First-principles data

## KSrCaBiO5 in Imm2
r2SCAN meta-GGA results
remark: doubtful
hole mass (harmonic mean over directions): 2.384 m_e

## Nb2Co3Sn in P63/mmc
HSE06 hybrid DFT results
remark: doubtful: it includes the strain energy of another functional's geometry
formation energy: 0.28 eV/atom

## Ba₂HgO₂Br₂ in #12, (010)-oriented surface, film 8.5 angstroms in thickness
HISS+SOC results
calculated smallest direct gap: 5.063 eV

## Co₅PtAl₆ in #65, neutral Co-site vacancy (site 2 of 3), 36-atom supercell, referenced to the pure elements
r2SCAN meta-GGA results
remark: doubtful
formation energy: 1.33 eV